Computed values

rhombohedral Na5HCl4 (R-3m), (11-20) surface plane, slab thickness = 7.8 Å | hybrid DFT (HSE06) | ionization energy 5.6 eV
cinnabar-type mercury telluride, vanadium replacing mercury, 1-in-12 replacement | DFT (PBEsol) (remark: doubtful: the moment doesn't fit the electron count, so bands are partly filled on this k-mesh) | total magnetic moment per cell 2.889 Bohr magnetons | largest single-site spin moment (m_max) 2.376 Bohr magnetons
orthorhombic CaZnO2 (Pnma) | hybrid DFT (HSE06) | computed energy band gap 3.7 eV
CdGa4Bi4S (R3m) | DFT (PBEsol) (remark: without LO-TO splitting) | highest Γ-point phonon frequency 302 cm^-1
rhombohedral AgIn3Sn2S8 (R3m), phosphorus replacing tin (P_Sn) (6-fold site), 1-in-4 replacement | DFT (r2SCAN) | D(E) averaged from about 0.4 eV below to about 0.4 eV above E_F 0.095 states/eV per atom
rhombohedral Ta2WMoO11 (R3m), 2D sheet, N = 2 layers | rVV10 | average electron effective mass 0.62 mₑ
B2 ScZn, (110) surface plane, slab thickness = 7.0 Å | MACE-MPA-0 (machine-learned potential) | surface energy γ 1.3 J/m^2
monoclinic TiSe2S (P21/m) | HSE06+D3 | energy relative to the composition-weighted average of TiS3 and TiSe3 in their P21/m forms 6.117 meV/atom
monoclinic La2FeCoCGe2 (Cm), (010) surface plane, slab thickness = 6.0 Å | DFT (PBEsol) | D(E) averaged from about 0.2 eV below to about 0.2 eV above E_F 0.877 states/eV per atom
rhombohedral SrMg2Rh (R3m) | DFT (r2SCAN) | cell volume per atom 26 Å^3/atom
rhombohedral Ti3CrN4 (R-3m), neutral titanium antisite on the chromium site (Ti_Cr), 32-atom supercell, elemental reference states | hybrid DFT (HSE06) (remark: doubtful: it includes the strain energy of another functional's geometry) | ΔE_f -2.0 eV
orthorhombic PbSnS2 (Pmmn), (100) surface plane, slab thickness = 8.2 Å | DFT (PBEsol) | average nearest-neighbor distance 2.642 Å | film thickness measured between the outermost atomic centers 6.461 Å | min. internuclear distance 2.603 Å
tetragonal Sr2AgCu3P4 (P-4m2), neutral copper-site vacancy (V_Cu) (4-fold site), 30-atom simulation cell | hybrid DFT (HSE06) | D(E) averaged from about 0.4 eV below to about 0.4 eV above E_F 0.317 states/eV per atom
triclinic Ti2TaNb3 (P-1), (001) surface plane, slab thickness = 13.8 Å | DFT (PBEsol) | D(E) averaged from about 0.2 eV below to about 0.2 eV above E_F 1.516 states/eV per atom
cubic ZrRhCuIn (F-43m) | PET-OMAD-S (machine-learned potential) | cell volume per atom 16 Å^3/atom
monoclinic CaY3Bi4 (P2/c) | DFT (PBEsol) | D(E) averaged from about 0.4 eV below to about 0.4 eV above E_F 0.415 states/eV per atom | G_Hill 23.15 GPa | VRH-averaged elastic modulus E 60.42 GPa | isotropic Poisson ratio (VRH) 0.305 | polycrystalline longitudinal elastic wave velocity v_l 3.282 km s⁻¹ | transverse sound velocity v_t of the polycrystalline aggregate 1.738 km s⁻¹